CoPdNi2 [P4/mmm] was studied in r2SCAN+rVV10, where its electronic density of states near the Fermi level (within about 0.2 eV) equals 1.036 states/eV per atom, its average vF equals 3.232 10⁵ m/s, its spin polarisation of the electronic states near the Fermi level equals -72.69 % and its max. atomic spin moment ms equals 2.122 μB.
Within BLYP, CoCu₂In₂ [P3m1, No. 156] (at 16 GPa) is found to have an electronic density of states near the Fermi level (within about 0.2 eV) of 0.684 states/eV per atom and a max. atomic spin moment ms of 0.000 μB.
Within OFR2, AlCo₇ [Fm-3m, No. 225] (+1.5% uniaxial strain along [001]) is found to have an electronic density of states near the Fermi level (within about 0.2 eV) of 0.929 states/eV per atom, a spin polarisation of the electronic states near the Fermi level of -57.16 %, a max. atomic spin moment ms of 1.649 μB, a total energy per atom referenced to zero strain of 0.798 meV/atom and a tension-positive uniaxial stress of 1.683 GPa.
In₅YZn [P4/mmm, No. 123] was studied in LDA, where its electronic density of states near the Fermi level (within about 0.2 eV) equals 0.390 states/eV per atom.
Within WC+SOC, Mn₃Nb₂V [P4/mmm, No. 123] is found to have an electronic density of states near the Fermi level (within about 0.2 eV) of 0.372 states/eV per atom.
CaPdAg4 [F-43m] (+1% biaxial strain in the (111) plane, other dimensions held) was studied in r2SCAN, where its electronic density of states near the Fermi level (within about 0.2 eV) equals 0.266 states/eV per atom, its total energy per atom referenced to zero strain equals 2.255 meV/atom and its mean in-plane stress σ∥ (positive = tensile) equals 1.837 GPa.
AgAuCaLa [F-43m, No. 216] (on the lattice of SrCaAuAg) was studied in PBEsol, where its electronic density of states near the Fermi level (within about 0.2 eV) equals 0.752 states/eV per atom, its average vF equals 4.438 10⁵ m/s, its free-carrier plasma energy averaged over all directions equals 4.481 eV and its direction-averaged ρλ equals 12.84 10⁻¹⁶ Ω m².
CuPd₂Zn [C2/m, No. 12] was studied in PBEsol+SOC, where its electronic density of states near the Fermi level (within about 0.2 eV) equals 0.438 states/eV per atom.
Within TM, AgC₂Pd [R-3m, No. 166] is found to have an electronic density of states near the Fermi level (within about 0.2 eV) of 0.473 states/eV per atom and an average vF of 3.657 10⁵ m/s.
Within HSE06, ε1-copper germanide [Pmmn, No. 59] (+3% biaxial strain in the (010) plane) is found to have an electronic density of states near the Fermi level (within about 0.2 eV) of 0.215 states/eV per atom and a mean in-plane stress σ∥ (positive = tensile) of 5.928 GPa.
Ba₂CuO₃ [Immm, No. 71] (+0.75% biaxial strain in the (001) plane) was studied in HSE06, where its electronic density of states near the Fermi level (within about 0.2 eV) equals 0.089 states/eV per atom, its total energy per atom referenced to zero strain equals 0.799 meV/atom and its mean in-plane stress σ∥ (positive = tensile) equals 1.022 GPa.
InTa₃ [Pm-3n, No. 223] was studied in PBEsol, where its electronic density of states near the Fermi level (within about 0.2 eV) equals 1.469 states/eV per atom.
Within LDA (VWN), InPdSn [P6₃mc, No. 186] is found to have an electronic density of states near the Fermi level (within about 0.2 eV) of 0.370 states/eV per atom.
Within HSE12s, ZrS (zirconium monosulfide) [P4/nmm, No. 129] (+1.6% biaxial strain in the (110) plane, other dimensions held) is found to have an electronic density of states near the Fermi level (within about 0.2 eV) of 0.581 states/eV per atom.
Pt₂Ta [Cmcm, No. 63] (+0.75% uniaxial strain along [100]) was studied in r2SCAN, where its electronic density of states near the Fermi level (within about 0.2 eV) equals 0.357 states/eV per atom, its total energy per atom referenced to zero strain equals 0.964 meV/atom and its tension-positive uniaxial stress equals 2.586 GPa.
Within HSEsol, HfNi₂Si₂ [I4/mmm, No. 139] is found to have an electronic density of states near the Fermi level (within about 0.2 eV) of 0.330 states/eV per atom.